DFT results

- monoclinic HfO2, hydrogen interstitial adjacent to nitrogen replacing oxygen (H_i–N_O): HSE binding energy (positive if they attract) (N_O(+1) + H_i(+1) → N_O–H_i(+2)) 0.76 eV, binding energy (positive if they attract) (N_O(-1) + H_i(+1) → N_O–H_i(0)) 0.93 eV, binding energy (positive if they attract) (N_O(-1) + H_i(-1) → N_O–H_i(-2)) -0.11 eV
- monoclinic ZrO2, vacant zirconium site adjacent to chlorine replacing oxygen (Va_Zr–Cl_O): HSE (remark: Cl_O–v_Zr can rearrange into a lower defect; the host may rearrange around v_Zr(-2); v_Zr can rearrange into a lower defect) binding energy (positive if they attract) (Cl_O(+1) + v_Zr(-2) → Cl_O–v_Zr(-1)) 3.16 eV